DFT results

Ge1 Hf1 O8 Si1 Ti1 (Pm, no. 6)
functional: revPBE
remark: doubtful: it includes the strain energy of another functional's geometry
energy of mixing ΔE_mix (reference states: HfGe2SiO8 and HfTi2SiO8, both in space group Pm): -4.426 meV atom⁻¹

sudburyite (palladium monoantimonide), (10-10) surface, d_slab = 10.6 Å
functional: GGA-PBE
surface energy σ: 0.64 J/m^2

2H-CuInO2 (P63/mmc), (11-20) surface, 5.0 Å film
functional: PBE+D4
remark: doubtful: it includes the strain energy of another functional's geometry
surface energy σ: 1.15 J/m^2

corundum-type In2O3 (R-3c), (0001) surface, 7.2 Å film
functional: HSE06@PBE
theoretical band gap: 3.15 eV
measured: bulk In2O3 (corundum type, R-3c): band gap 3.0 eV (approximate)